Simulation summary

At the r²SCAN+rVV10 level, the reaction Hf(NMe2)4 → C8H23HfN4* + H* (by C-H scission; Hf(NMe2)4 = tetrakis(dimethylamido)hafnium) at a full inhibitor layer of acetone (bound by acetone → C3H5O* + ½ H2; 4.7 per nm²), less one molecule per cell, on pristine W(110) (1.48 nm² periodic slab model) shows a partial charge of the reacting W atom at the transition state from Bader analysis of 0.27 e, a partial charge of the reacting C atom at the transition state from Bader analysis of 0.24 e and a partial charge of the reacting H atom at the transition state from Bader analysis of -0.24 e.